DFT results

compound	system	functional	remark	kL (300 K, defect conc. 1e21 cm⁻³) [W/mK]
4H-SiC	Zn on the C site, 4H polytype, neutral defect on the hexagonal C site with 2 unpaired electrons, orientational average	PBEsol (partly with r2SCAN force constants) + T-matrix and Boltzmann transport	the same calculation in r2SCAN missed its lab check; leaves out scattering by the defect's spin or reorientation; may not be converged in the phonon mesh; rough, as it's largely extrapolated to long waves; from a small supercell, whose images affect the defect strongly; sensitive to a small gap between the defect's levels	39.6